Simulation summary

LDA predicts that AgAl4 in I4/m has a density of states within about 0.2 eV of the Fermi level of 0.343 states/eV per atom.
AM05+SOC gives Pt (+4.5% [110] uniaxial strain) a density of states within about 0.2 eV of the Fermi level of 1.510 states/eV per atom, a mean Fermi velocity of 4.257 10⁵ m/s, an energy relative to the unstrained cell of 10.83 meV/atom and a uniaxial stress, positive in tension of 4.264 GPa.
PW91 predicts that rock-salt TiC in Fm-3m has a density of states within about 0.2 eV of the Fermi level of 0.146 states/eV per atom.
LDA gives Al2IrRh in P4/mmm, No. 123 a density of states within about 0.2 eV of the Fermi level of 0.278 states/eV per atom and a mean Fermi velocity of 4.629 10⁵ m/s.